Simulation summary

## Al₂O₃/In₀.₅Ga₀.₅As(110) with As_Ga near the interface, 9.1 Å into the In0.5Ga0.5As from interface 2, the lower (110) face of In0.5Ga0.5As against Al2O3, at a site bonded to 4 As
HSE06 hybrid DFT results
remark: one site in one model; this method missed its lab check
+2/+1 CTL relative to the In₀.₅Ga₀.₅As VBM: 0.19 eV
E_c − E(+2/+1), In₀.₅Ga₀.₅As: 0.33 eV
(+2/+1) charge transition level above the a-Al₂O₃ VBM: 3.55 eV
(+2/+1) charge transition level below the CBM of amorphous Al₂O₃: 1.88 eV